Computed values

amorphous SiO2 with 4.1 OH per nm², (cyclopentadienyl)indium adsorbed, 1.45 nm² cell | r2SCAN+rVV10 (remark: not checked against measurements; one patch of a glass that a learned potential made; the reference surface relaxed to a lower form; the slab has a lower form) | molecular adsorption energy (negative if bound): -0.85 eV
Ru (0001), bare, pentakis(dimethylamido)tantalum adsorbed on a full inhibitor layer of aniline (bound by aniline → C6H6N* + ½ H2; 1.9 per nm²), less one molecule per cell,, 1.57 nm² cell | r2SCAN+rVV10 (remark: not checked against measurements) | molecular adsorption energy (negative if bound): -1.39 eV
amorphous Al2O3 with 7.2 OH per nm², SiH4 adsorbed, 1.11 nm² cell | ωB97M-V//r2SCAN+rVV10 (remark: not checked against measurements; includes a surface proton's move; one patch of a glass that a learned potential made; the slab has a lower form) | molecular adsorption energy (negative if bound): -0.51 eV
amorphous Si3N4 with 4.3 NH2 and 4.3 NH per nm², carrying the product of N-H* + Mo(NtBu)2(NMe2)2 → N-Mo(NtBu)2(NMe2)* + HNMe2, H2 adsorbed, 2.33 nm² cell | ωB97M-V//r2SCAN+rVV10 (remark: not checked against measurements; one patch of a glass that a learned potential made; the slab has a lower form) | molecular adsorption energy (negative if bound): -0.12 eV
W (110), bare, bis(ethylbenzene)molybdenum adsorbed on a full inhibitor layer of acetic acid (bound by AcOH → C2H3O2* + ½ H2; 7.4 per nm²), 1.48 nm² cell | rev-vdW-DF2//r2SCAN+rVV10 (remark: not checked against measurements) | molecular adsorption energy (negative if bound): -0.63 eV